compound & space group & case & method & BSE refractive index at 589 nm & lab value \\
\hline
K2NiF4-type Ba2O4Zr & - & - & HSE06+BSE & 2.167 & - \\
HgI & I4/mmm & at 2 GPa & G0W0+BSE & 3.656 & - \\
Mg3O4Zn & Cmmm & - & HSE06+BSE & 1.854 & - \\
Na2Se2Sr & P-3m1 & ε_biax = +2% in the (11-20) plane, all other strains zero & HSE06+BSE & 2.515 & - \\
HfO6Pb2Zr & Fm-3m & lattice fixed to that of Pb2HfTiO6 & G0W0+BSE & 2.669 & - \\
BeTe & F-43m & - & HSE06+BSE & 3.016 & refractive index = 2.65 (at 589 nm) \\
LaNaO2 & I41/amd & - & HSE06+BSE & 2.018 & - \\
alpha-N4Si3 & - & - & HSE06+BSE & 2.096 & refractive index = 2.1 (α, single crystal) \\
Na2Se4SnZn & I-42m & under an applied pressure of 2 GPa & G0W0+BSE & 2.844 & - \\
cubic Ba2BiO6Ta & - & under an applied pressure of 2.5 GPa & HSE06+BSE & 2.384 & - \\
Gd2O7Sn2 & C2/m & - & HSE06+BSE & 1.895 & - \\
AsH4Br & P4/nmm & - & HSE06+BSE & 2.180 & - \\
CdSc2O4 & Fd-3m & at 4 GPa & HSE06+BSE & 2.079 & - \\
ClH3Pb & Cmc21 & under an applied pressure of 1 GPa & HSE06+BSE & 2.179 & - \\
Al5Ga3N8 & C222 & +1.5% axial strain in the [100] direction & HSE06+BSE & 2.395 & - \\
spinel Al2CdO4 & Fd-3m & under an applied pressure of 4 GPa & G0W0+BSE & 1.857 & - \\
orthorhombic-I ZrO2 & Pbca & +4.5% shear strain between [010] and [001] & G0W0+BSE & 2.329 & unstrained ZrO2 (phase not stated): refractive index = 2.13 \\
ClSeY & Pmmn & lattice fixed to that of YSCl & HSE06+BSE & 2.486 & - \\
AlMg2NaS3Se & Cm & - & HSE06+BSE & 2.301 & - \\
Ca2Ga4O9Sr & R32 & - & G0W0+BSE & 2.001 & - \\
F12HfPb2Zr & C222 & - & HSE06+BSE & 1.849 & - \\
At2Ca & P-3m1 & +3% isotropic strain within the (0001) plane & HSE06+BSE & 2.345 & - \\
BaPbAl4S8 & P422 & +3% biaxial strain in the (100) plane & HSE06+BSE & 2.595 & - \\
A-type O3Y2 & P-3m1 & -3% axial strain in the [11-20] direction & HSE06+BSE & 2.161 & unstrained O3Y2 (Ia-3): refractive index = 1.92 (at 589 nm) \\